Simulation summary

Task: estimate the PBEsol result for SnCu4Sb (F-43m).
Answer: DOS near E_F (about ±0.4 eV) 0.323 states/eV per atom

Q: What does r²SCAN give for tantalum on the scandium site (TaSc) (next to 4 In and 8 Sc) in ordered Sc3In0.5Ga0.5 (P4/mmm) (1 of 24 replaced)?
A: The cell parameter a is 4.442 Å, the unit-cell parameter c is 8.824 Å, the mean dopant-site bond length (CN = 12) is 3.101 Å and the per-atom volume change ΔV/V_0 is -1.316 %.